Simulation summary

crystal; symmetry; case; method; remark; result
Zr2Au2C; R-3m, No. 166; on the lattice of Ti2Au2C; DFT-PBEsol; -; "elastic constant C33 519.1 GPa; elastic constant C44 130.4 GPa; Poisson's ratio from the Hill-averaged bulk and shear moduli 0.352; polycrystalline longitudinal sound velocity 5.504 km s⁻¹; S-wave velocity of the polycrystalline material 2.632 km s⁻¹; Debye temperature (elastic) 363.2 K"
ordered WSe1.5Te0.5; P3m1, No. 156; -; LAK; -; theoretical smallest valence-to-conduction band gap at the same k-point 1.122 eV
IrCu5; Cmmm, No. 65; -; DFT-PBEsol; -; enthalpy of formation 0.08 eV atom⁻¹
Fr3YLu2S6; C2/m; at 2 GPa; DFT-PBEsol; doubtful; electron effective mass 0.40 m₀
BaSrCuO2F2; Cmcm; -; DFT-HSE06; -; theoretical electronic band gap 0.00 eV
Ag2HgSnSTe3; Cc, No. 9; -; PET-OMAD-S (machine-learned potential); -; minimum optical phonon frequency ω_min at the Γ point (imaginary modes negative) 17.60 cm⁻¹
Ta3ReS6Se2; Imm2, No. 44; +3% biaxial strain in the (010) plane; r²SCAN+D3(BJ); -; "N(E) within ~0.4 eV of EF 0.384 states/eV per atom; ΔE vs. the undeformed cell 27.19 meV atom⁻¹; direction-averaged in-plane stress σip (positive for tension) 7.109 GPa"
Hg7Ag2; P-31m; -; DFT-HSE06; -; mean atomic volume 22.7 Å³ per atom
Ta4ReWMnCr; Pmm2, No. 25; -; PET-OMat-S (machine-learned potential); -; enthalpy of formation -0.20 eV atom⁻¹
Cu3AsS3Se; Amm2, No. 38; -; DFT-HSE06; doubtful: it includes the strain energy of another functional's geometry; enthalpy of formation -0.26 eV atom⁻¹
Ni6Ga2Cd; C2/m, No. 12; -; HSEsol; -; theoretical electronic band gap 0.00 eV
AgAuO2; Cmcm, No. 63; -; DFT-PBEsol; doubtful; enthalpy of formation 0.09 eV atom⁻¹